bilayer of H-WSTe (Te-W-S from the bottom) on MoSe2 midway between AbA BcB and AbA CaC stacking, sites labeled bottom to top, uppercase for anions and lowercase for cations, strained to the same lattice parameter; HSE06-D3(BJ) on r²SCAN+rVV10 geometries (remark: not checked against measurements; sensitive to the layer spacing, which this method didn't relax); energy relative to AbA BcB stacking 20.64 meV per unit cell
AbA CaC configuration of single-layer MoSSe atop single-layer WSe₂ with the Se face of the Se-Mo-S sandwich in contact, sites labeled bottom to top, uppercase for anions and lowercase for cations, strained to the same lattice parameter; HSE06-D3(BJ) on r²SCAN+rVV10 geometries (remark: not checked against measurements; sensitive to the layer spacing, which this method didn't relax); energy relative to AbA BcB stacking 1.44 meV per unit cell